Computed values

With PBEsol ΔSCF on r²SCAN+rVV10 geometries, we obtain for a Pt atom (in C8H13Pt; bonded to 3 C, and to 4 Ta of the surface) of reacted Pt(MeCp)Me3 (split into C8H13Pt (on Ta) and CH3 (on Ta)) on bare Ta(110) surface (surface coverage 0.81 nm⁻²) (remark: not checked against measurements; other products may be lower; less sure for a transition metal in a compound) a core-level Pt 4f7/2 binding-energy shift (relative to Pt bonded to 8 C in gaseous Pt(MeCp)Me3, after adding the adsorbate-free surface's work function) of -1.59 eV.
With PBEsol ΔSCF on r²SCAN+rVV10 geometries, we obtain for a Pt atom (bonded to 4 C, and to 4 W of the surface) of intact adsorbed Pt(MeCp)Me3 on bare W(110) surface (surface coverage 0.88 nm⁻²) (remark: not checked against measurements; partly dissociated, with a bond stretched by over 18%; at best metastable, as a reacted form is lower; less sure for a transition metal in a compound) a core-level Pt 4f7/2 binding-energy shift (relative to Pt bonded to 8 C in gaseous Pt(MeCp)Me3, after adding the adsorbate-free surface's work function) of -0.99 eV.
With RPBE ΔSCF on r²SCAN+rVV10 geometries, we obtain for a Pt atom (in C9H15Pt; bonded to 8 C) of the adsorbed product of the step Pt(MeCp)Me3 → C9H15Pt* + H* (Pt(MeCp)Me3 dissociates at a C-H bond of the ring's methyl) on Pt(111)-(2×2) with 0.25 ML of O in fcc sites (surface coverage 0.94 nm⁻²) (remark: not checked against measurements; the program warned about the relaxation's electronic state; the product may have lower forms; less sure for a transition metal in a compound) a core-level Pt 4f7/2 binding-energy shift (relative to Pt bonded to 8 C in gaseous Pt(MeCp)Me3, after adding the adsorbate-free surface's work function) of -0.30 eV.